Crystal & Space group & System & Method & Remark & Result \\
\hline
amorphous InGaZnO4 with 6.9 OH per nm² & - & O atom (bonded to C, and to Ga of the surface; accepting an H bond from O) of intact adsorbed hexafluoroacetylacetone (enol), coverage 0.86 per nm² & HSE06 ΔSCF on r²SCAN+rVV10 geometries & its lab check passed, but had no case like this; one small patch, and a learned potential made the glass; the surface is metastable, as it has a lower form; at best metastable, as a reacted form is lower; a bond of the surface opens & O 1s BE (vs. E_vac of the adsorbate-free surface, one-point calibration to experiment) 536.91 eV; O 1s CLS relative to the substrate component 2.37 eV \\
silver subfluoride (Ag2F) & P-3m1 & - & r²SCAN + Boltzmann transport with electron-phonon scattering & this method missed its lab check on Hall coefficients for a constant mean free path; so anisotropic that a polycrystal's value can lie far from the mean & ordinary Hall coefficient R0 at 295 K in a weak field parallel to a (negative for electron-like carriers) -6.16 ×10⁻¹⁰ m³/C; 295 K low-field ordinary Hall coefficient (B along c, electrons negative, holes positive) -2.58 ×10⁻¹⁰ m³/C; ordinary RH at 295 K (low-field limit, directional average, negative if electron-like) -4.96 ×10⁻¹⁰ m³/C; lattice-scattering-limited Hall mobility at 295 K based on averages over directions 33 cm² V⁻¹ s⁻¹ \\
monoclinic HfO2 & No. 14 & N-on-O substitution (NO), at the O site with 3 Hf neighbors (average distance 2.08 Å), spin moment 1 μB in the +4 charge state and 0 μB in the +3 charge state, with the +4 charge state in a metastable structure & DD-r²SCAN & it has rearranged away from the named sites; one charge is never the lowest (negative U) & (+4/+3) CTL above the VBM 1.62 eV; (+4/+3) CTL below the CBM 4.96 eV \\
Ru(0001), with a full layer of H in fcc hollows & - & reaction MoO2Cl2 → MoOCl2* + O*, 1.01 nm² cell, gas at 10 Pa & transition-state theory on rev-vdW-DF2//r²SCAN+rVV10 & this method missed its lab check on sticking probabilities; another reaction may be faster; the product can fall back, so it assumes a further step that takes 1 s & log₁₀ of the net reaction rate per surface site (s⁻¹) at 150 °C, side reactions ignored -19.3; log₁₀ of the net reaction rate per surface site (s⁻¹) at 250 °C, side reactions ignored -18.1; log₁₀ of the net reaction rate per surface site (s⁻¹) at 350 °C, side reactions ignored -17.2; log₁₀ of the net reaction rate per surface site (s⁻¹) at 450 °C, side reactions ignored -16.6 \\
clean (110) surface of tungsten & - & reaction HfCp(NMe2)3 → Hf(C5H5)(NMe2)2* + NMe2* (HfCp(NMe2)3 = (cyclopentadienyl)tris(dimethylamido)hafnium) at a full inhibitor layer of 2,2,6,6-tetramethyl-3,5-heptanedione (enol) (bound by Hthd → C11H19O2* + ½ H2; 1.3 per nm²), cell footprint 1.48 nm², gas pressure set to 10 Pa & transition-state theory on optB88-vdW//r²SCAN+rVV10 & not checked against measurements; from a constrained structure, not a true saddle; the inhibitors move aside, over an unknown barrier; with estimated vibrations & base-10 logarithm of the unimolecular rate constant from the adsorbed state in s⁻¹ at 250 °C -24.0 \\
non-crystalline SiO2 with 4.1 surface OH groups per square nanometer & - & C6H6 adsorbed, cell footprint 1.45 nm², gas pressure set to 10 Pa & transition-state theory on optB88-vdW//r²SCAN+rVV10 & not checked against measurements; one patch of a glass that a learned potential made; the slab has a lower form & lg θeq for molecular adsorption at 250 °C, with no reactions considered -3.6 \\
iPrOH adsorbed on AlN(0001), with NH2 on three in four of the top Al atoms and NH3 on the rest & - & molecular adsorption, coverage 1.00 nm⁻² & r²SCAN+rVV10 & not checked against measurements; the slab has an unscreened polarization field & adsorption energy (negative if bound) -0.52 eV \\
La-substituted wurtzite Al0.67Sc0.33N (8.33% cation-site substitution) & - & (0001) monodomain film, in-plane biaxial strain +2%, a single quasi-random Al28Sc16La4N48 configuration & r²SCAN+rVV10 & this method missed its lab check & d33,f (clamped film, out-of-plane) 16.44 pm/V \\
the gas-phase silylation RhCl(CO)2 + SiH4 → Rh(SiH3)(CO)2 + HCl & - & - & transition-state theory with Eckart tunneling on r²SCAN-D4//ωB97X-D3(BJ) & not checked against measurements & log10 rate constant (cm3 molecule-1 s-1, 100 °C, high-P limit) -14.4; log10 rate constant (cm3 molecule-1 s-1, 200 °C, high-P limit) -13.7; log10 rate constant (cm3 molecule-1 s-1, 300 °C, high-P limit) -13.5; log10 rate constant (cm3 molecule-1 s-1, 400 °C, high-P limit) -13.3 \\
BHBr2(a) → BHBr(a) + Br(a) on the Mo(111) facet & - & - & harmonic transition-state theory on r²SCAN+rVV10//rev-vdW-DF2 & the same calculation in rev-vdW-DF2 missed its lab check on barriers; a reactant or product has no intact minimum; further bonds break past the saddle & base-10 logarithm of the forward reaction rate constant in s⁻¹ at 200 °C 12.3; base-10 logarithm of the forward reaction rate constant in s⁻¹ at 300 °C 12.4; base-10 logarithm of the forward reaction rate constant in s⁻¹ at 400 °C 12.5; log10 of the reactive sticking coefficient at 300 °C 0.0 \\
SiHF3(a) → SiF3(a) + H(a) on the Rh(211) facet & - & - & rev-vdW-DF2 & this method missed its lab check; the path may rise further; it probably has a faster way to split; only an estimate, as no saddle converged & barrier height from the adsorbed reactant to the transition state 0.03 eV; ETS − E(gas-phase reactant) -0.20 eV \\
gas-phase ion-pair formation e⁻ + GeH(NMe2)2 → Ge(NMe2)2⁺ + H⁻ + e⁻ & - & - & r²SCAN-D4//ωB97X-D3(BJ) & not checked against measurements & thermochemical threshold Eth(0 K) 7.88 eV \\
5-atom silver cluster on the bare (0001) face of β-Si3N4 & - & unreacted with the surface & rev-vdW-DF2 & the same calculation in r2SCAN+rVV10 missed its lab check; the surface is metastable, as it has a lower form; the flat form isn't level & energy of the heaped or upright form less the flat-lying form 0.00 eV \\
O-deficient orthorhombic Pca2_1 HfO2 with uncompensated vacancies on 1.56% of the O sites & - & unclamped Hf32O63 supercell, homogeneous polarization inversion via centrosymmetric Pbcm, O shifting across the cation planes & r²SCAN+rVV10 & - & average anion displacement relative to the cations 0.690 Å; effective charge of an anion over its travel -2.05 e \\
α-Al2O3 & R-3c & interstitial Ga, in the lowest form on its migration path & r2SCAN meta-GGA & a rival form or path lies close; not checked against measurements & minimum principal component of the elastic dipole tensor, charge state +3, Fermi level at the valence band maximum (positive for expansion) 9.4 eV; middle principal elastic dipole moment at charge +3, Fermi level at VBM (sign convention: positive expands the crystal) 11.2 eV; P1 in the +3 charge state for EF = Ev (elastic dipole principal values ordered P1 ≥ P2 ≥ P3, positive for dilatation of the crystal) 53.5 eV \\
Pt(111)/a-SiO2/Pt(111) & - & O atom (bonded to 1 Si at 1.62 Å and 2 Pt at 2.15 to 2.23 Å; 1.7 Å into the amorphous SiO2 from the electrode's outer plane) in a stack & PBEsol ΔSCF on r²SCAN geometries & atoms' shifts narrowly missed their lab check; one small model of the interface; the stack has a lower, rebuilt form; the oxide's binding energies are probably too high & O 1s core-electron binding energy (CEBE) from the Fermi level, with one-line calibration to experiment 530.06 eV \\